DFT results

Q: What does r2SCAN+U give for FeVO3 [Pna21]?
A: The shear modulus is 92 GPa and the E is 240 GPa.

Q: What does r²SCAN give for tetragonal Na5Ca4(AsO4)4F [I-4]?
A: The shear modulus is 35 GPa and the E is 91 GPa.

Q: What does r²SCAN give for hexagonal Mg2TiO3 [P63/mmc]?
A: The shear modulus is 158 GPa and the E is 373 GPa.

Task: estimate the r2SCAN+U result for trigonal BiCoTeO6 [P-31c].
Answer: shear modulus 76 GPa and E 198 GPa

Task: estimate the r²SCAN result for trigonal Mn3Ni5Sn4 [P-3m1].
Answer: shear modulus 40 GPa and E 109 GPa

Q: What does r2SCAN+rVV10 give for tetragonal La2SbO [P4/nmm]?
A: The shear modulus is 37 GPa and the E is 96 GPa.

Task: estimate the GGA-PBEsol result for orthorhombic BaTb2PdO5 [Pnma].
Answer: shear modulus 57 GPa and E 146 GPa

Task: estimate the r2SCAN+rVV10 result for orthorhombic Sr4BiSbTe [I212121].
Answer: shear modulus 22 GPa and E 55 GPa